DFT results

[OFR2] Mo9Zn7Al20 [Fmmm]: calculated bandgap energy = 0.0 eV
[DFT (r2SCAN)] Be3Nb2N4 [P63/mmc]: calculated bandgap energy = 1.2 eV
[DFT (r2SCAN)] tetragonal TaTl2O4 [I4/mmm]: calculated bandgap energy = 0.0 eV
[DFT (r2SCAN)] tetragonal Ni8Tb3CsAs8 [P4/mmm] (remark: 4f levels left out): calculated bandgap energy = 0.0 eV
[hybrid DFT (HSE06)] trigonal V3CuPb4O12 [P-3]: calculated bandgap energy = 2.7 eV
[hybrid DFT (HSE06)] cubic SrF2 [Fm-3m]: calculated bandgap energy = 9.0 eV
[hybrid DFT (HSE06)] triclinic SnAl2CuSiAs5 [P1]: calculated bandgap energy = 1.4 eV
[hybrid DFT (HSE06)] La4Gd12Al16O47 [Pm]: calculated bandgap energy = 2.9 eV
[r2SCANh] monoclinic Ga16Cu16TeSe16S15 [P2]: calculated bandgap energy = 1.6 eV
[DFT (r2SCAN)] hexagonal GaTc3Y2 [P6_3/mmc]: calculated bandgap energy = 0.0 eV
[r2SCAN+rVV10] trigonal Rb2Te [P-3m1]: calculated bandgap energy = 1.8 eV; vs expt.: Rb2Te (phase not stated): band gap 3.3 eV
[HSEsol] monoclinic BeB12H12 [C2/m]: calculated bandgap energy = 7.0 eV
[DFT (r2SCAN)] monoclinic Nb4O5N3 [Cm]: calculated bandgap energy = 0.0 eV
[hybrid DFT (HSE06)] monoclinic BeSiB2N4 [Pc]: calculated bandgap energy = 6.3 eV
[DFT (r2SCAN)] triclinic Ag3S2O7 [P-1]: calculated bandgap energy = 3.1 eV
[HSEsol] monoclinic Al7CuAg7BTe16 [P2]: calculated bandgap energy = 0.4 eV